* CuNbTe2 (space group #11): DFT-r2SCAN average screening-induced shift of the tellurium 3d5/2 level 0.54 eV